DFT results

Calculations on RbZnPS4 (No. 11) with r2SCAN+rVV10 yield a hole mass (along b) of 0.72 m_e, a hole mass (at 21° from the normal to the bc plane) of 2.2 m_e and a hole mass (at 6° from [10−1]) of 4.8 m_e. With DFT (r2SCAN), we obtain for MgScZrS4 (Imma) a field gradient Vzz (Mg) of -0.17 ×10²¹ V/m², a field gradient's asymmetry (Mg) of 0.13, a quadrupole coupling size (Mg) of 0.814 MHz, a highest NQR line (Mg) of 0.243 MHz, a field gradient Vzz (Sc) of -0.52 ×10²¹ V/m² and a field gradient's asymmetry (Sc) of 0.33.